Computed values

When CdGa₄As₄Se (space group R3m) is calculated with r2SCAN, the nearest neighbours (Ga–Se) is 2.43 Å, the nearest neighbours (Ga–As) is 2.46 Å and the nearest neighbours (Cd–As) is 2.59 Å.
We ran HSE06 with spin–orbit coupling on n-type carriers in LiMgAuSn (space group F4̄3m) and found that its Seebeck coefficient at 600 K (doping 1e+18 per cm³) is -1 μV/K, its Seebeck coefficient at 600 K (doping 1e+19 per cm³) is -1 μV/K, its Seebeck coefficient at 600 K (doping 1e+20 per cm³) is -1 μV/K and its Seebeck coefficient at 600 K (doping 1e+21 per cm³) is -3 μV/K.
We ran HSE06 with spin–orbit coupling on n-type carriers in Rb₂Au₃Tl (space group Pmma) and found that its highest power factor over relaxation time (300 K) is 3.9 ×10¹⁰ W/(m K² s), its highest power factor over relaxation time (600 K) is 10 ×10¹⁰ W/(m K² s) and its highest power factor over relaxation time (900 K) is 16 ×10¹⁰ W/(m K² s).
We ran r²SCAN+U on LaV(PO₄)₂ (space group C2/m) (remark: has imaginary modes) and found that its most imaginary phonon frequency is -73 cm-1, its highest phonon frequency is 1218 cm-1 and its highest longitudinal phonon frequency at gamma is 1183 cm-1.
We ran HSE06 with spin–orbit coupling on n-type carriers in NaBa₄Bi₃O₁₂ (space group Im3̄m) and found that its Seebeck coefficient at 300 K (doping 1e+18 per cm³) is -353 μV/K, its Seebeck coefficient at 300 K (doping 1e+19 per cm³) is -168 μV/K and its Seebeck coefficient at 300 K (doping 1e+20 per cm³) is -48 μV/K.
When Cu₂HgSiTeS₃ (space group Cm) is calculated with r²SCAN with spin–orbit coupling (remark: The undoped crystal's own electrons and holes change the coefficient by 10 μV/K or more up to 10¹⁸ per cm³ at 600 K and up to 10¹⁹ at 900 K, and the second set's often at heavier doping and lower temperature too. Those values, of which some even have their sign reversed, hang on the gap, and on giving electrons and holes the same relaxation time. r2SCAN usually makes a gap too narrow. HSE06 gives these bands a gap of 1.21 eV), the undoped conductivity over relaxation time (best conducting, 300 K) is 0.00012 ×10¹⁸ per Ω m s, the undoped conductivity over relaxation time (best conducting, 600 K) is 0.065 ×10¹⁸ per Ω m s, the undoped conductivity over relaxation time (best conducting, 900 K) is 0.69 ×10¹⁸ per Ω m s, the undoped conductivity over relaxation time (second, 300 K) is 0.00012 ×10¹⁸ per Ω m s, the undoped conductivity over relaxation time (second, 600 K) is 0.057 ×10¹⁸ per Ω m s and the undoped conductivity over relaxation time (second, 900 K) is 0.58 ×10¹⁸ per Ω m s.
When Ba₂GaSbS₅ (space group Pnma) is calculated with r²SCAN+rVV10, the energy above hull is 0.0 meV/atom, the cohesive energy is 4.38 eV/atom, the density is 4.31 g/cm³ and the formation energy with spin-orbit coupling is -1.527 eV/atom.
When Cu₃Mg₂SbO₆ (space group R3̄c) (temperature: 600 K) is calculated with r2SCAN, the lattice thermal conductivity within one 100 nm grain (a) is 4.0 W/(m K), the lattice thermal conductivity within one 100 nm grain (b) is 4.0 W/(m K) and the lattice thermal conductivity within one 100 nm grain (c) is 5.8 W/(m K).
When Na₂CoCl₄ (space group Pnma) (temperature: 300 K) is calculated with r²SCAN+U, the frequency below which heat is carried (50%) is 33 cm-1 and the frequency below which heat is carried (90%) is 90 cm-1.
When holes in the valence band of Sc₂Pt₃Si₂ (space group Pbam) is calculated with HSE06 with spin–orbit coupling, the Seebeck coefficient at 900 K (doping 1e+18 per cm³) is 21 μV/K, the Seebeck coefficient at 900 K (doping 1e+19 per cm³) is 21 μV/K, the Seebeck coefficient at 900 K (doping 1e+20 per cm³) is 23 μV/K and the Seebeck coefficient at 900 K (doping 1e+21 per cm³) is 25 μV/K.
When holes in Cu3VSe2S2 (space group Cmm2) is calculated with HSE06 with spin–orbit coupling, the Seebeck coefficient at 900 K (doping 1e+18 per cm³) is 706 μV/K, the Seebeck coefficient at 900 K (doping 1e+19 per cm³) is 508 μV/K, the Seebeck coefficient at 900 K (doping 1e+20 per cm³) is 318 μV/K and the Seebeck coefficient at 900 K (doping 1e+21 per cm³) is 147 μV/K.
When CaFeOS (space group P6₃mc) is calculated with r2SCAN, the nearest neighbours (Fe–O) is 1.86 Å, the nearest neighbours (Ca–O) is 2.29 Å and the nearest neighbours (Fe–S) is 2.35 Å.
We ran HSE06 with spin–orbit coupling on ordered CdSiAs₁.₅P₀.₅ (space group C2) and found that its undoped Seebeck coefficient with scattering by density of states (900 K) is -649 μV/K.
When Gd₂MoO₆ (space group I4₁/acd) (temperature: 600 K) is calculated with r2SCAN, the frequency below which heat is carried (50%) is 138 cm-1 and the frequency below which heat is carried (90%) is 528 cm-1.
When KCd(CO₃)F (space group P6̄c2) is calculated with r2SCAN, the energy above hull is 0.0 meV/atom, the cohesive energy is 4.64 eV/atom and the density is 3.78 g/cm³.
When BaZr(BO₃)₂ (space group R3̄c) is calculated with r2SCAN, the mean phonon frequency (Ba) is 87 cm-1, the mean phonon frequency (Zr) is 228 cm-1, the mean phonon frequency (B) is 901 cm-1 and the mean phonon frequency (O) is 475 cm-1.
When delafossite LuAgO₂ (temperature: 600 K) is calculated with r2SCAN, the frequency below which heat is carried (50%) is 73 cm-1 and the frequency below which heat is carried (90%) is 196 cm-1.
When hexagonal BaVSe₃ is calculated with r2SCAN, the bulk modulus is 45 GPa.
We ran r²SCAN+rVV10 on ordered InTe₀.₅Se₀.₅ (space group P6̄m2) (temperature: 300 K) and found that its median speed (heat carriers along the best direction) is 1.2 km/s and its median lifetime (heat carriers along the best direction) is 37 ps.
We ran r²SCAN+rVV10 on BaPdTe (space group P6₃/mmc) (remark: without LO-TO splitting) and found that its top optical phonon is 143 cm-1.
When SnP₂Se₃S₃ (space group R3) is calculated with r²SCAN and r²SCAN+rVV10, the electronic permittivity is 7.41, the ionic permittivity is 3.75, the refractive index is 2.72, the birefringence is 0.629, the reflectance below the gap is 0.214 and the electronic polarisability is 35.8 Å³ per formula unit.
We ran r²SCAN+U+rVV10 and HSE06 on CrSbF₁₀ (space group P2₁/c) and found that its highest polar longitudinal frequency is 862 cm-1.
When KLi₄NbO₅ (space group P1̄) is calculated with r2SCAN (remark: without LO-TO splitting), the top optical phonon is 818 cm-1.
We ran HSE06 with spin–orbit coupling on PbCl2-type ThS₂ and found that its undoped conductivity over relaxation time (900 K) is 9e-05 ×10¹⁸ per Ω m s.